Crystal	Symmetry	System	Functional	Remark	Result
orthorhombic AlNiIrY2(100)	Imm2, No. 44	6.2 Å film	SevenNet-0 (machine-learned potential)	-	surface energy γ 1.24 J m-2
trigonal SnPtLu	P31m, No. 157	neutral platinum on the tin site (Pt_{Sn}), 27-atom cell	r2SCAN+D3(BJ)-ATM+SOC	-	DOS near EF (about ±0.4 eV) 0.434 states/eV per atom
tetragonal ZnHg2CdS4(100)	I-42m, No. 121	14.3 Å film	PBEsol	-	electron affinity χ 5.59 eV
hexagonal TlY2RbS4(11-20)	P-6m2, No. 187	10.0 Å film	HSE06	-	VBM depth below vacuum 4.63 eV
orthorhombic ZnCa	Cmcm, No. 63	neutral zinc vacancy (V_{Zn}), 24-atom cell, Ca-rich	SOGGA11	doubtful: it includes the strain energy of another functional's geometry	E_f 0.14 eV
rhombohedral Ag4Pt3	R3, No. 146	neutral nitrogen interstitial defect (N_{i}), 28-atom cell	r2SCAN+SOC	-	DOS near EF (about ±0.4 eV) 0.476 states/eV per atom
Zr2CoNi	P21/m	-	rVV10	doubtful: it includes the strain energy of another functional's geometry	ΔEf -0.42 eV/atom
orthorhombic ordered Cd0.125Zn0.875O	Pmm2, No. 25	neutral oxygen vacancy (V_{O}) (site 2 of 5), 32-atom cell, from the pure elements	r²SCAN	-	E_f 4.17 eV
hexagonal Ga3PtSr3Ge2	P-62m, No. 189	-	r²SCAN	doubtful	DOS near EF (about ±0.2 eV) 0.360 states/eV per atom
CsK2CoO2	I4/mmm	neutral Cs vacancy, 30-atom cell, from the pure elements	r²SCAN	-	E_f 0.44 eV
orthorhombic Hf2BN	Cmcm, No. 63	neutral hafnium vacancy (V_{Hf}) (5-fold site), 32-atom cell	r²SCAN	-	DOS near EF (about ±0.4 eV) 0.243 states/eV per atom
hexagonal Co2Mo	P63/mmc, No. 194	-	PBEsol	-	calculated bandgap energy 0.00 eV
monoclinic Sn4Au2Ni(001)	C2/m, No. 12	17.3 Å film	N12	-	DOS near EF (about ±0.2 eV) 0.443 states/eV per atom
tetragonal CoLaSb2	P4/nmm, No. 129	neutral lanthanum vacancy (V_{La}), 32-atom cell, from the pure elements	PBEsol	-	E_f 4.20 eV
hexagonal Ru2B3	P63/mmc, No. 194	substitutional zirconium on the ruthenium site (Zr_{Ru}), 1 in 16	r²SCAN	-	energy of substitution 1.18 eV
trigonal BaCuO2 (barium cuprate)	P3121, No. 152	neutral copper vacancy (V_{Cu}), 36-atom cell, from the pure elements	PBEsol	-	E_f 1.50 eV